amorphous InGaZnO4 of low density (5.24 g/cm³), Zn atom (bonded to 5 O; 3.54 Å from the defect) at interstitial H (charge -1; as H on metal; nearest metals Zn at 1.6 Å, Zn at 1.7 Å, Ga at 2.7 Å, Zn at 3.1 Å and In at 3.1 Å) by HSE06 on r2SCAN geometries (remark: such values missed their lab check; a learned potential made the glass; usually not the lowest form at this charge) → QCC C_Q for Zn-67 -21.8 MHz